WC gives the pyrite-type SiN2 (001) surface (t_film = 8.9 Å) a surface formation energy of 2.48 J m⁻².

r²SCAN+D4 predicts that the Ba3LaO4 (100) surface [I4/mmm, tetragonal] (t_film = 8.0 Å) has a surface formation energy of 0.52 J m⁻².

DFT-PBEsol predicts that the (100) surface of LaZnSi [I-4m2] (4.2 Å film) has a surface formation energy of 1.27 J m⁻².

DFT-r2SCAN predicts that the (010) surface of Ni2MoGe3 [Pmc21] (8.8 Å film) has a surface formation energy of 2.35 J m⁻².

DFT-r2SCAN predicts that the ordered GeSe0.5Te0.5 (11-20) surface [R3m, rhombohedral] (t_film = 4.1 Å) has a surface formation energy of 0.21 J m⁻².

r²SCAN+D3(BJ)-ATM gives the Sr2ZnNBi (010) surface [P2_1/m, monoclinic] (t_film = 4.2 Å) a surface formation energy of 0.72 J m⁻².

DFT-PBEsol gives the Tl2S2Te (110) surface [Cmc2_1, orthorhombic] (t_film = 5.9 Å) a surface formation energy of 0.22 J m⁻².

DFT-HSE06 gives the Cd2OSe (100) surface [Cmc2_1, orthorhombic] (t_film = 5.6 Å) (remark: doubtful: it includes the strain energy of another functional's geometry) a surface formation energy of 0.56 J m⁻².

HSEsol gives the (100) surface of Ti2TaNbN4 [I4/mmm] (8.6 Å film) (remark: doubtful: it includes the strain energy of another functional's geometry) a surface formation energy of 1.55 J m⁻².

DFT-r2SCAN gives the Ca2Pd2In3 (100) surface [C2/m, monoclinic] (t_film = 9.5 Å) a surface formation energy of 0.85 J m⁻².

DFT-r2SCAN predicts that the Zr2W2C3 (11-20) surface [R-3m, rhombohedral] (t_film = 6.3 Å) has a surface formation energy of 3.16 J m⁻².

HISS predicts that the Cs2SrSn2Se4 (010) surface [C2/m, monoclinic] (t_film = 4.2 Å) (remark: doubtful: it includes the strain energy of another functional's geometry) has a surface formation energy of 0.22 J m⁻².

r²SCAN+D3(BJ) gives the Cd3Zn2S2Se3 (11-20) surface [R3m, rhombohedral] (t_film = 8.2 Å) (remark: doubtful: it includes the strain energy of another functional's geometry) a surface formation energy of 0.46 J m⁻².

MACE-MPA-0 (machine-learned potential) gives the MgMn2F6 (0001) surface [R-3, rhombohedral] (t_film = 10.1 Å) a surface formation energy of 0.18 J m⁻².

rMS-RPBEl predicts that the Mg4NiAu2 (10-10) surface [R-3m, rhombohedral] (t_film = 5.2 Å) (remark: doubtful: it includes the strain energy of another functional's geometry) has a surface formation energy of 1.10 J m⁻².

r²SCAN+SOC predicts that the ScTi2Ga4 (101) surface [I4/mmm, tetragonal] (t_film = 16.6 Å) (remark: doubtful: it includes the strain energy of another functional's geometry) has a surface formation energy of 1.51 J m⁻².

vdW-DF3-opt2 predicts that the (10-10) surface of Y3NiZn2Al3 [P-62m] (6.0 Å film) (remark: doubtful: it includes the strain energy of another functional's geometry) has a surface formation energy of 1.48 J m⁻².

r²SCAN+SOC predicts that the Zr2S3 (010) surface [C2/m, monoclinic] (t_film = 10.7 Å) (remark: doubtful: it includes the strain energy of another functional's geometry) has a surface formation energy of 0.76 J m⁻².

MS-PBEl predicts that the (11-20) surface of LaAuAs [P3m1] (11.0 Å film) (remark: doubtful: it includes the strain energy of another functional's geometry) has a surface formation energy of 0.81 J m⁻².

PET-MAD-S 1.6 (machine-learned potential) predicts that the Zr3S (010) surface [Cmcm, orthorhombic] (t_film = 10.0 Å) has a surface formation energy of 1.72 J m⁻².

MACE-MPA-0 (machine-learned potential) gives the CoPdCuSn (11-20) surface [P3m1, trigonal] (t_film = 5.8 Å) a surface formation energy of 0.26 J m⁻².

EAM (force field) gives the Cu3Al (11-20) surface [P3m1, trigonal] (t_film = 4.0 Å) a surface formation energy of 1.44 J m⁻².

DFT-PBEsol predicts that the delafossite CuAlO2 (11-20) surface [R-3m, rhombohedral] (t_film = 7.1 Å) has a surface formation energy of 1.51 J m⁻².

r²SCAN+rVV10 predicts that the VN (110) surface [I4_1md, tetragonal] (t_film = 6.6 Å) has a surface formation energy of 3.67 J m⁻².